DFT results

## NbCo3Zn2 intermetallic (space group No. 123)
PET-OMat-S (machine-learned potential) results
second-order elastic constant C44: 77.38 GPa
ν (Hill average): 0.348

## B4NAsSb2 (space group No. 156)
PET-OMat-S (machine-learned potential) results
wavenumber of the lowest-lying optical phonon at the Brillouin zone centre (negative if imaginary): -312.3 cm^-1

## La4GePTe2 (space group No. 74), Imma ordering, 62% unlike pairs
DFT (r2SCAN) results
calculated density: 5.979 g/cc
avg. NN distance r_NN: 3.097 angstrom
length of lattice vector a: 8.901 angstrom
b: 12.68 angstrom
lattice constant c: 9.001 angstrom

## hafnium oxide HfO3 (space group No. 63), biaxially strained by +1% in the (010) plane, cell otherwise fixed
optB88-vdW results
remark: doubtful
hole effective mass (harmonic mean over directions): 3.140 m_0

## C6Cl4S4 (space group No. 14), +2.4% strain applied along the [001] axis
r2SCAN+D3(BJ) results
hole effective mass (harmonic mean over directions): 2.778 m_0
total energy per atom referenced to zero strain: 0.014 meV/atom
axial stress under uniaxial loading (tensile positive): 0.052 GPa

## Sr3Ge2O7 (space group No. 139), -1.5% strain applied along the [110] axis
DFT (r2SCAN) results
average volume per atom: 12.1 Å^3/atom

## MnPdNi intermetallic (space group No. 12)
DFT (r2SCAN) results
mean density of states in a window of roughly ±0.2 eV centred on E_F: 0.507 states/eV per atom
electron spin polarization in an energy window around E_F: -43.25 %
largest local spin magnetic moment μ_spin: 3.918 Bohr magnetons

## Ta3Co7FeAl (space group P3m1)
hybrid DFT (HSE06) results
mean density of states in a window of roughly ±0.4 eV centred on E_F: 0.432 states/eV per atom
electron spin polarization in an energy window around E_F: -14.07 %
largest local spin magnetic moment μ_spin: 3.064 Bohr magnetons

## Ti5Cd3 (space group Cmmm)
hybrid DFT (HSE06) results
wavenumber of the lowest-lying optical phonon at the Brillouin zone centre (negative if imaginary): -47.66 cm^-1

## Cu2HgSiSeS2Te (space group No. 8)
DFT (PBEsol) results
bulk modulus B: 69 GPa

## hafnium zirconium platinum telluride HfZrPtTe6 (space group No. 8)
r2SCAN+rVV10 results
average of the 3 shortest interatomic distances from the Te site: 2.841 angstrom

## TaV2Ni6Mg3 intermetallic (space group No. 65)
HISS+SOC results
average volume per atom: 12.9 Å^3/atom

## Hf2CrMn intermetallic (space group No. 225)
DFT (PBEsol) results
calculated bandgap: 0.00 eV

## U2Zr intermetallic (space group No. 191)
HSE03 results
average volume per atom: 20.5 Å^3/atom

## Ag2CdSTe (space group No. 156)
B3PW91 results
calculated bandgap: 0.89 eV

## In7NAs6 (space group R3m), +1.6% biaxial strain in the (0001) plane, other dimensions held
DFT (PBEsol) results
calculated bandgap: 0.00 eV

## C2H6Cl5TaSe (space group No. 36)
HSE06+D3(BJ) results
calculated bandgap: 3.25 eV

## GeSnTe2 (space group P4/mmm), +1.5% shear strain between [001] and [110]
DFT (PBEsol) results
total energy per atom referenced to zero strain: 0.414 meV/atom
shear stress τ: 0.330 GPa

## magnesium mercury sulfide MgHg2S3 (space group No. 9)
hybrid DFT (HSE06) results
onset of the high-absorption region (α ≥ 10/μm): 2.869 eV
reflectance at 589 nm: 20.69 %
RI at 589 nm: 2.614
absorption index k at 589 nm: 0.351
RI at 193 nm: 2.413
absorption index k at 193 nm: 0.842

## ordered PbNb0.5Ta0.5O3 (space group No. 123), 12 GPa
DFT (PBEsol) results
average volume per atom: 12.5 Å^3/atom

## strontium zirconium tantalum oxide Sr2ZrTaO6 (space group No. 225), -1% strain applied along the [110] axis
DFT (r2SCAN) results
mean density of states in a window of roughly ±0.2 eV centred on E_F: 0.196 states/eV per atom
total energy per atom referenced to zero strain: 0.812 meV/atom
axial stress under uniaxial loading (tensile positive): -1.897 GPa

## TiZnAl (space group P63/mmc), +2% uniaxial strain along [1-100], other dimensions held
DFT (PBEsol) results
calculated bandgap: 0.00 eV

## wurtzite CdSe (space group P63mc)
mBJ results
calculated minimum direct energy gap: 1.957 eV
experiment: band gap 1.74 eV (hexagonal)

## Ba2ZrS2Te2 (space group No. 139), -1.5% strain applied along the [001] axis
mBEEF results
calculated bandgap: 0.46 eV

## lanthanum diselenide (LaSe2) (space group No. 129)
DFT (r2SCAN) results
average volume per atom: 25.9 Å^3/atom

## rhodium nickel silicide Rh4NiSi2 (space group No. 166)
AM05 results
mean density of states in a window of roughly ±0.2 eV centred on E_F: 0.769 states/eV per atom

## Rh3Pt5 intermetallic (space group No. 119)
DFT-LDA results
mean density of states in a window of roughly ±0.2 eV centred on E_F: 1.840 states/eV per atom

## La2Au6Zn intermetallic (space group No. 164)
optB88-vdW results
average volume per atom: 21.6 Å^3/atom

## GaPbBi2 intermetallic (space group No. 225), lattice fixed to that of GaSnBi2
DFT-LDA results
remark: doubtful
mean density of states in a window of roughly ±0.2 eV centred on E_F: 0.626 states/eV per atom
average Fermi velocity: 9.643 10⁵ m/s

## ordered Cd0.4Hg0.4Zn0.2Se (space group No. 119), -1% strain applied along the [001] axis
hybrid DFT (HSE06) results
length of lattice vector a: 4.298 angstrom
lattice constant c: 30.24 angstrom
calculated density: 6.459 g/cc
avg. NN distance r_NN: 2.613 angstrom
d_min(Zn–first shell): 2.509 angstrom
maximum first-shell Zn–neighbour separation r_max: 2.509 angstrom

## Kr (space group Fm-3m), at 8 GPa
LDA+SOC results
hole effective mass (harmonic mean over directions): 0.881 m_0

## ZrCo2Ga Heusler alloy
DFT (PBEsol) results
net magnetization: 0.24 μB/atom